| formula | symmetry | method | result |
|---|---|---|---|
| HfTiTa2Ge2 | I4mm | mBEEF | electronic density of states near the Fermi level (within about 0.2 eV) 0.475 states/eV per atom |
| InGa7As2Sb6 | P1 | r2SCAN meta-GGA | cell parameter a 4.297 Å; b lattice parameter 7.434 Å; c 14.86 Å |